wurtzite AlN (P63mc), vanadium (V, which isn't a vacancy) on Al's site, charge -1, spin 3/2, about C1 symmetry, nucleus: Al with 4 N at 1.85 to 1.91 Å, 3.03 Å from the atom with the most spin, mean of 2 alike
functional: DD-PBE0 on HSE06 geometries
remark: the isotropic part lacks core polarization
isotropic ²⁷Al HFCC: 5.14 MHz
b(²⁷Al) = (A_∥ − A_iso)/2: 0.65 MHz

alpha-Al2O3, N atom occupying an O lattice site adjacent to a Mg atom occupying an Al lattice site, charge -1, spin 1/2, about C1 symmetry, nucleus: Al with 5 O at 1.88 to 1.97 Å and 1 N at 1.96 Å, 1.96 Å from the atom with the most spin
functional: PBEsol on HSE06 geometries
remark: the isotropic part lacks core polarization
isotropic ²⁷Al HFCC: -13.5 MHz
b(²⁷Al) = (A_∥ − A_iso)/2: 1.43 MHz

α-quartz SiO2 (P3_221), S atom occupying an O lattice site adjacent to an Al atom occupying a Si lattice site, charge 0, spin 1/2, about C1 symmetry, nucleus: Al with 3 O at 1.69 to 1.71 Å and 1 S at 2.33 Å, part of the defect, 2.33 Å from the atom with the most spin
functional: r2SCAN on HSE06 geometries
remark: the isotropic part lacks core polarization
isotropic ²⁷Al HFCC: -15.2 MHz
b(²⁷Al) = (A_∥ − A_iso)/2: -0.21 MHz